{"compound": "triclinic SrCaYBiO6", "space_group": "No. 2", "method": "HSEsol", "volume [Å³/atom]": 13.9}
{"compound": "triclinic RuZn16Sn15As24N8", "space_group": "No. 1", "system": "(010) slab", "method": "DFT-r2SCAN", "surface energy [J/m2]": 0.72}
{"compound": "monoclinic RbAg2CuTe2", "space_group": "No. 12", "method": "r²SCAN+rVV10", "volume [Å³/atom]": 27.0}
{"compound": "triclinic Ba2Zr3MoF20", "space_group": "No. 1", "method": "DFT-HSE06", "theoretical least direct gap [eV]": 3.67}
{"compound": "AgZn2AlTe4", "space_group": "I-42m", "method": "r²SCAN+rVV10", "formation energy [eV/atom]": -0.46}
{"compound": "monoclinic Ba2NdBiO6", "space_group": "No. 12", "method": "DFT-r2SCAN", "shear modulus [GPa]": 50, "Young's modulus [GPa]": 132}
{"compound": "rhombohedral Sr2Mg2Al15", "space_group": "No. 166", "method": "DFT-r2SCAN", "formation energy [eV/atom]": -0.11}
{"compound": "ErNiGe", "space_group": "Pnma", "method": "DFT-r2SCAN", "shear modulus [GPa]": 66, "Young's modulus [GPa]": 168}
{"compound": "orthorhombic ThNi5Si3", "space_group": "No. 63", "method": "DFT-r2SCAN", "bulk modulus [GPa]": 179}
{"compound": "Pd2B", "space_group": "Pnnm", "system": "(110) surface", "method": "RPBE", "adsorption energy of S by RPBE [eV]": -0.64}
{"compound": "Zn3BeSe4", "space_group": "I-42m", "system": "(110) surface, against: TiO2", "method": "r²SCAN+rVV10", "semilocal ionisation energy [eV]": 5.99, "semilocal electron affinity [eV]": 3.43}
{"compound": "Gd6WO12", "space_group": "R-3", "system": "(0001) surface", "method": "r²SCAN+rVV10", "semilocal electron affinity [eV]": 2.82, "semilocal ionisation energy [eV]": 6.03}
{"compound": "La5Pb4", "space_group": "Pnma", "method": "r²SCAN+rVV10", "volume [Å³/atom]": 34.1}
{"compound": "rhombohedral MgGa2Te2S2", "space_group": "No. 166", "method": "HSE06+D3", "volume [Å³/atom]": 24.7}
{"compound": "Zn4Fe4Rh3SiO16", "space_group": "P-1", "method": "DFT-HSE06", "formation energy [eV/atom]": -1.60}
{"compound": "tetragonal ThZrBi", "space_group": "No. 139", "method": "r²SCAN+rVV10", "density [g/cm³]": 10.49, "energy above competing phases [meV/atom]": 9, "cohesive energy [eV/atom]": 5.45, "states at Fermi level [per eV per atom]": 0.71}
{"compound": "AgRu(SO4)2", "space_group": "C2/m", "system": "(001) surface", "method": "DFT-r2SCAN", "ionization energy [eV]": 5.01}
{"compound": "tetragonal GdWSi", "space_group": "No. 129", "method": "DFT-r2SCAN", "net magnetic moment [μB/atom]": 2.53}
{"compound": "rhombohedral Ni2GaGe3", "space_group": "No. 160", "method": "DFT-r2SCAN", "density [g/cm³]": 7.46, "energy above competing phases [meV/atom]": 39, "cohesive energy [eV/atom]": 4.16, "states at Fermi level [per eV per atom]": 0.31}
{"compound": "tetragonal Fe3Ni4Al", "space_group": "No. 139", "method": "DFT-r2SCAN", "bulk modulus [GPa]": 185}
{"compound": "tetragonal CuBS2", "space_group": "No. 122", "method": "DFT-HSE06", "energy of the cheapest swap of two unlike atoms [eV]": 2.89}
{"compound": "orthorhombic LaZn3As3", "space_group": "No. 62", "method": "r²SCANh", "theoretical band gap [eV]": 0.67}
{"compound": "paratellurite (TeO2)", "system": "non-spin-polarized", "method": "DFT-HSE06", "theoretical band gap [eV]": 4.15, "experiment": "TeO2 (α, P41212): optical gap 3.75 eV"}
{"compound": "cubic Ba2Ir3O9", "space_group": "No. 197", "method": "DFT-r2SCAN", "density [g/cm³]": 7.82, "energy above competing phases [meV/atom]": -6, "cohesive energy [eV/atom]": 5.24, "states at Fermi level [per eV per atom]": 0.33}